Simulation summary

formula; space group; method; remark; wavenumber of the lowest-lying optical phonon at the Brillouin zone centre (negative if imaginary) [1/cm]
VMo4GeSi2; I4/mcm; PET-OMat-S (machine-learned potential); -; 119.2
CdZn4Se4Te; I-4m2; PET-OMAD-S (machine-learned potential); -; 41.62
Mo3Ru5; P-6m2; GGA-PBEsol; -; 59.05
Sc3Ir2Cu; P4/mmm; GGA-PBEsol; -; 80.37
Mg3Rh2Zn4; C2/m; PET-OMat-S (machine-learned potential); -; 85.33
Mn3Ni; P63/mmc; PET-OMat-S (machine-learned potential); -; 146.3
TiNb2Ru3; P-3m1; PET-OMAD-S (machine-learned potential); -; 115.2
HfV2O6; C2/m; GGA-PBEsol; -; 88.89
Pt5Ni7; C2/m; r²SCAN; -; 77.24
MnFe6Al5; Cmmm; GGA-PBEsol; -; 125.7
CsAgTeCl6; P312; SevenNet-l3i5 (machine-learned potential); -; 22.77
Pb2RuBiO6; P21/c; GGA-PBEsol; not the ground state; 36.16
AgSnBi; I4mm; GGA-PBEsol; -; 28.74
WMo10; C2/m; GGA-PBEsol; -; 89.45
V2GeO6; C2/m; MACE-MPA-0 (machine-learned potential); -; -169.9
TiAlNb2C4; C2/m; PET-OMat-S (machine-learned potential); -; 172.2